ordered Mg<sub>0.5</sub>Cd<sub>0.5</sub>S (R3m) by DFT-PBEsol -> volume 23.6 Å³ per atom
HgGa<sub>4</sub>As<sub>4</sub>Se (R3m) by DFT-HSE06 -> volume 24.0 Å³ per atom